{"formula": "bare Ru(0001) versus amorphous Ta2O5 with 4.7 OH per nm²", "case": "initial uptake of bis(ethylcyclopentadienyl)ruthenium after the inhibitor trimethoxy(propyl)silane (100 Pa; a full layer wherever it stays), precursor at 10 Pa", "xc": "transition-state theory on r2SCAN+rVV10 (no better than guessing on published processes)", "remark": "this method missed its lab check on sticking probabilities; first steps on ideal surfaces, not a film's selectivity; one patch of a glass that a learned potential made; the slab has a lower form; this approach missed its lab check on selectivity; uptake on Ru(0001) is rough; uptake on Ta2O5 is rough", "log10 of the relative uptake rate on Ru(0001) versus Ta2O5 at 150 °C": 4.1, "log10 of the relative uptake rate on Ru(0001) versus Ta2O5 at 250 °C": 2.2}